| compound | symmetry | lab value | functional | remark | E<sub>f</sub> [eV per atom] |
|---|---|---|---|---|---|
| tetragonal Cs<sub>2</sub>GaF<sub>5</sub> | P4/mmm, #123 | - | DFT (r2SCAN) | - | -3.1 |
| Ga5PN3Sb | R3m | - | PET-OMAD-S (machine-learned potential) | - | -0.2 |
| orthorhombic ordered Mo<sub>0.5</sub>W<sub>1.5</sub>N | Pmm2, #25 | - | SevenNet-0 (machine-learned potential) | - | -0.2 |
| Ba2AuAs | R-3m | - | AM05 | - | -0.9 |
| C49 TiSi<sub>2</sub> | - | TiSi2 (Fddd): formation enthalpy = -42.9 kcal/mol (298 K) | PET-OMat-S (machine-learned potential) | - | -0.6 |
| orthorhombic GaAlBSb<sub>3</sub> | Imm2, #44 | - | DFT (PBEsol) | - | 0.2 |
| cubic Ba<sub>2</sub>IrPdO<sub>6</sub> | Fm-3m, #225 | - | DFT (LDA) | not the ground state; doubtful: it includes the strain energy of another functional's geometry | -1.9 |
| tetragonal Ir<sub>4</sub>PtAl<sub>5</sub> | P4/mmm, #123 | - | DFT (LDA) | doubtful: it includes the strain energy of another functional's geometry | -0.9 |
| tetragonal YCuMnGe<sub>2</sub> | I-4m2, #119 | - | DFT (PBEsol) | - | -0.5 |
| MgIn3 | I4/mmm | - | AM05 | - | -0.1 |
| cubic NbMnFeSn | F-43m, #216 | - | optPBE-vdW | - | -0.1 |
| Zn4CuGaAs | P4/mmm | - | DFT (r2SCAN) | - | 0.0 |